DFT results

r2SCAN predicts that InGaPSb in R3m (+3% uniaxial strain along [11-20], other dimensions held) has a strain energy of 6.653 meV/atom and a uniaxial tensile stress (negative in compression) of 2.578 GPa.
r2SCAN gives tetragonal Ba2Ag4InGe3 in P-4m2 an electronic DOS in a window of about ±0.2 eV centered on the Fermi energy of 0.457 states/eV per atom, an arithmetic mean of the Voigt and Reuss shear moduli of 26.47 GPa, an isotropic Young's modulus in the Voigt–Reuss–Hill (VRH) scheme of 69.20 GPa, an elastic tensor component C11 of 98.71 GPa, an elastic tensor component C12 of 26.39 GPa and an elastic tensor component C13 of 50.53 GPa.
r2SCAN gives Mn2Co4SiGe in P4/mmm an electronic DOS in a window of about ±0.2 eV centered on the Fermi energy of 0.289 states/eV per atom, a spin polarization around the Fermi energy of 91.77 % and a largest local spin magnetic moment μ_spin of 3.291 Bohr magnetons.
SevenNet-l3i5 (machine-learned potential) predicts that trigonal Cr4ZrSe8 in P-3m1 has a formation enthalpy of -0.70 eV per atom.
r²SCAN+D4+SOC predicts that monoclinic C12H8AuN5O3 in C2 has a cell volume per atom of 11.3 Å³/atom.
DD-r²SCANH+SOC predicts that tetragonal Hg2Zn5S7 in I-4m2 has a computed lowest direct bandgap of 2.089 eV.
r²SCAN+SOC gives Zr4Au4AlGa3 in P-43m (+3% uniaxial strain along [001]) a strain energy of 6.323 meV/atom and a uniaxial tensile stress (negative in compression) of 3.272 GPa.
LDA gives Pt3PdCo4 in P4mm (spins ferromagnetic) a net spin moment of 1.04 Bohr magnetons per atom.
BEEF-vdW gives Ni2AuAgIn4 in P2/m a cell volume per atom of 21.3 Å³/atom.
mBEEF gives tetragonal Np2Te5 in P4_2/nmc (remark: doubtful: the cells may be in different spin or electronic states, so their differences needn't come from the stated change) an electronic DOS in a window of about ±0.4 eV centered on the Fermi energy of 1.228 states/eV per atom and a spin polarization around the Fermi energy of 84.61 %.
r2SCAN gives hexagonal HfN in P6_3/mmc (initial structure: NiAs type) a density of 13.26 g/cm³, an average nearest-neighbor distance ⟨dNN⟩ of 2.297 angstrom, a unit-cell edge length a of 3.153 angstrom, a c-axis length of 5.602 angstrom and a minimum nearest-neighbour distance for Hf of 2.297 angstrom. When HfN (cubic, Fm-3m) is measured, the density is 13.9 g/cm³.
HSE06 gives BeCuGaSe3 in Cc a cell volume per atom of 20.3 Å³/atom.